Computed values

Task: estimate the r2SCAN+rVV10 result for Tl2Cu2PuTe4 [C2/m].
Answer: nearest neighbours (Cu–Te) 2.63 Å, nearest neighbours (Pu–Te) 3.05 Å and nearest neighbours (Tl–Te) 3.43 Å

Q: What does DFT (r2SCAN) give for Cr₃Ni₂N [P4₁32, no. 213]?
A: The nearest neighbours (Cr–N) is 1.99 Å and the nearest neighbours (Ni–Ni) is 2.36 Å.

Task: estimate the r2SCAN+rVV10 result for K3Ce3PuSe8 [R-3m].
Answer: nearest neighbours (Pu–Se) 2.90 Å, nearest neighbours (Ce–Se) 2.94 Å and nearest neighbours (K–Se) 3.30 Å

Q: What does DFT (r2SCAN) give for Li₃Ce₂NpSe₆ [C2/m, no. 12]?
A: The nearest neighbours (Li–Se) is 2.88 Å, the nearest neighbours (Np–Se) is 2.94 Å and the nearest neighbours (Ce–Se) is 2.97 Å.

Task: estimate the DFT (r2SCAN) result for In₃Si₂₃ [Pm-3n, no. 223].
Answer: nearest neighbours (Si–Si) 2.32 Å and nearest neighbours (In–Si) 3.43 Å

Task: estimate the r2SCAN+rVV10 result for Ti3Te5 [P-1].
Answer: nearest neighbours (Ti–Te) 2.72 Å

Q: What does r2SCAN+rVV10 give for C₁₅H₁₆N₄O₂ [P-1, no. 2]?
A: The nearest neighbours (H–O) is 0.97 Å, the nearest neighbours (C–H) is 1.08 Å and the nearest neighbours (C–N) is 1.31 Å.

Task: estimate the r2SCAN+U result for FeTaO₄ [Cmm2, no. 35].
Answer: nearest neighbours (Ta–O) 1.91 Å and nearest neighbours (Fe–O) 1.97 Å

Task: estimate the DFT (r2SCAN) result for KLiHgS₂ [I-4m2, no. 119].
Answer: nearest neighbours (Hg–S) 2.57 Å, nearest neighbours (Li–S) 2.57 Å and nearest neighbours (K–S) 3.48 Å

Q: What does DFT (r2SCAN) give for Sc3MoN4 [P2/c]?
A: The nearest neighbours (Mo–N) is 2.17 Å and the nearest neighbours (Sc–N) is 2.20 Å.

Task: estimate the DFT (r2SCAN) result for PdRuF₆ [P-31c, no. 163].
Answer: nearest neighbours (Ru–F) 1.92 Å and nearest neighbours (Pd–F) 2.18 Å

Q: What does DFT (r2SCAN) give for BiPd₂Se₃ [P-3m1, no. 164]?
A: The nearest neighbours (Pd–Se) is 2.50 Å and the nearest neighbours (Bi–Pd) is 2.93 Å.

Task: estimate the r2SCAN+U result for Ni2FeNbO6 [R3].
Answer: nearest neighbours (Nb–O) 1.91 Å, nearest neighbours (Fe–O) 1.93 Å and nearest neighbours (Ni–O) 2.03 Å

Task: estimate the DFT (r2SCAN) result for EuZnIO₆ [P312, no. 149].
Answer: nearest neighbours (I–O) 1.88 Å, nearest neighbours (Zn–O) 2.08 Å and nearest neighbours (Eu–O) 2.36 Å

Task: estimate the DFT (r2SCAN) result for Zr₆NbZn [Fmmm, no. 69].
Answer: nearest neighbours (Zr–Zr) 2.95 Å, nearest neighbours (Zr–Nb) 3.04 Å and nearest neighbours (Zr–Zn) 3.04 Å

Q: What does DFT (r2SCAN) give for Na₅PS₄Cl₂ [Amm2, no. 38]?
A: The nearest neighbours (P–S) is 2.05 Å and the nearest neighbours (Na–Cl) is 2.63 Å.

Task: estimate the DFT (r2SCAN) result for Sr2EuCu2RuO8 [P4/mmm].
Answer: nearest neighbours (Ru–O) 1.92 Å, nearest neighbours (Cu–O) 1.93 Å, nearest neighbours (Eu–O) 2.44 Å and nearest neighbours (Sr–O) 2.74 Å

Task: estimate the r2SCAN+rVV10 result for Cs₂NbOCl₅ [I4mm, no. 107].
Answer: nearest neighbours (Nb–O) 1.72 Å, nearest neighbours (Nb–Cl) 2.42 Å and nearest neighbours (Cs–Cl) 3.51 Å

Q: What does r2SCAN+rVV10 give for KGaThCl₆ [P-31c, no. 163]?
A: The nearest neighbours (Th–Cl) is 2.69 Å, the nearest neighbours (Ga–Cl) is 3.01 Å and the nearest neighbours (K–Cl) is 3.10 Å.

Task: estimate the DFT (r2SCAN) result for Y2MnB10 [Pbam].
Answer: nearest neighbours (B–B) 1.66 Å, nearest neighbours (Mn–B) 2.11 Å and nearest neighbours (Y–B) 2.86 Å

Q: What does r2SCAN+rVV10 give for CsNaHfBr₆ [P-31c, no. 163]?
A: The nearest neighbours (Hf–Br) is 2.62 Å, the nearest neighbours (Na–Br) is 2.90 Å and the nearest neighbours (Cs–Br) is 3.56 Å.

Task: estimate the r2SCAN+rVV10 result for La₆BiSb₃Te₂ [C2/m, no. 12].
Answer: nearest neighbours (La–Sb) 3.22 Å, nearest neighbours (La–Bi) 3.28 Å and nearest neighbours (La–Te) 3.29 Å

Q: What does DFT (r2SCAN) give for La2EuPt3Pb3 [Amm2]?
A: The nearest neighbours (Pt–Pb) is 2.88 Å, the nearest neighbours (La–Pt) is 3.12 Å and the nearest neighbours (Eu–Pt) is 3.22 Å.

Task: estimate the DFT (r2SCAN) result for Mn₅Co₂₄ [I-43m, no. 217].
Answer: nearest neighbours (Co–Co) 2.26 Å and nearest neighbours (Mn–Co) 2.49 Å